TiAl (titanium aluminide) (P4/mmm), Br in an interstitial position (Br_{i}), most stable site, Br next to 2 Al and 4 Ti, host Al displaced off the lattice sites by r²SCAN (remark: run without spin, though r2SCAN would give the crystal moments) -> nearest Br–Al separation 2.26 angstrom, nearest Br–Ti separation 2.41 angstrom, Br–vacancy distance (vacancy on the nearest ideal Al site) 1.21 angstrom